DFT results

## (11-20) ScAlO3 surface (No. 161), 5.1 Å film
PBE results
electron affinity (EA): 3.0 eV

## Al2In4Te3Se3, sheet
PBEsol results
remark: doubtful
electron affinity (EA): 3.9 eV

## 2H epsilon-GaSe, sheet, 3 layers
r2SCAN+rVV10 results
electron affinity (EA): 3.9 eV
expt.: GaSe (phase not stated): electron affinity = 3.35 eV

## (11-20) HfSiC2 surface (No. 160), 9.8 Å film
PBE results
electron affinity (EA): 2.9 eV

## (100) tetragonal perovskite SrHfO3 surface, 8.6 Å film
PBE results
electron affinity (EA): 2.3 eV

## (100) ordered Ga0.2Al0.8As surface (No. 44), 6.1 Å film
RPBE results
electron affinity (EA): 4.8 eV

## (010) InSb3Se2Te4 surface (No. 8), 8.4 Å film
PBE results
electron affinity (EA): 4.1 eV

## (001) rutile TiO2 surface (No. 136), 7.4 Å film
PBE results
electron affinity (EA): 4.1 eV
expt.: TiO2 (rutile, P42/mnm): electron affinity = 3.9 eV (approximate)